[DFT-LDA] LiAgReI6 (R3), nanosheet, 1-layer slab: net magnetic moment = 0.33 μB/atom
[rVV10] WMoO6 (Pm), nanosheet, 1-layer slab: mean electron effective mass = 0.53 m_e
[HSE06@PBE] Hf3S5Te (R3), nanosheet, 2 monolayers (remark: doubtful): electron affinity = 4.62 eV
[GGA-PBEsol] Fe3Sn (Fm-3m), (1 1 0)-oriented surface, 8.4 Å thick film: net magnetic moment = 1.76 μB/atom
[DFT-LDA] IrPtNi2Si4 (Pm), Ag_Ni (site 2 of 2), 1/8 substitution: density of states within about 0.4 eV of the Fermi level = 0.279 states/eV per atom
[GGA-PBEsol] Hf3SnSe8 (P-3m1), nanosheet, 1-layer slab (remark: doubtful: it includes the strain energy of another functional's geometry): formation energy = -1.03 eV/atom
[HSE06@PBE] HgPSe3 (C2/c), nanosheet, 2 monolayers: ionization energy = 6.26 eV
[GGA-PBE] HfWN2 (P-6m2), O_N, 1/18 substitution: lattice constant a = 2.975 Å, lattice constant c = 5.731 Å, mean distance from the doped site to its 7 nearest neighbours = 2.353 Å, change in volume per atom = 0.299 %
[GGA-PBE] Cu2InGaO4 (Pnnm): bulk modulus = 132 GPa
[r²SCAN+D3(BJ)-ATM] MgGa2GeN4 (I-4), Ge_Ga^{0} (site 1 of 2), vs. pure elements, 40 atoms/cell: formation energy = 2.52 eV
[r²SCAN] Ga (gallium) (R-3m), (0001)-oriented surface, 12.3 Å thick film: calculated band gap = 0.00 eV; vs measured: bulk Ga (phase not stated): band gap = 0 eV (a metal, no gap)
[GGA-PBE] Ga4Al2As3NP2 (C2) (remark: doubtful): hole mass (harmonic mean over directions) = 0.166 m_e
[DFT-LDA] TiSnO4 (P63mc): volume = 25.6 Å³/atom
[HSE06@PBE] Mo2SSe3 (Cm), nanosheet, 2 monolayers: calculated smallest direct gap = 1.650 eV
[WC] PbCO3 (lead carbonate), slab model of the (010) surface, ca. 8 Å thick, outermost oxygen exchanged for selenium: electron affinity = 3.38 eV
[r²SCAN] Y2AlSi2 (Immm), (100) surface, 6.1 Å film: surface energy = 1.49 J/m2